First-principles data

Task: estimate the r²SCAN ΔSCF result for a Zn atom (neighbours O at 1.97, 2.01 and 2.01 Å; H at 1.80 Å; nearest metal Ga at 2.78 Å; 1.8 Å from the defect) at an O vacancy holding one H (charge +1; as H on metal; the missing O was bonded to 1 In, 1 Ga and 1 Zn; nearest metals Ga at 1.8 Å, Zn at 1.9 Å, In at 2.2 Å, Zn at 3.2 Å and Ga at 3.2 Å) in amorphous InGaZnO4 (cooled at 270 K/ps) (remark: not checked against measurements; a learned potential made the glass; without the cell's charged background, about 0.2 eV higher per unit of positive charge).
Answer: Zn 2p core-level binding energy shift relative to the Zn average in the defect-free film 0.44 eV